Simulation summary

ZnRuSr2O6 in C2/m | SOGGA | average DOS within approximately ±0.2 eV of the Fermi level: 0.424 states/eV per atom | spin polarization P close to the Fermi level: 93.04 % | maximum atom-resolved spin moment: 1.247 μ_B
Bi2RuKO6 in R3, -3.6% biaxial strain in the (0001) plane | DFT (PBEsol) | magnetic moment per atom: 0.11 μB per atom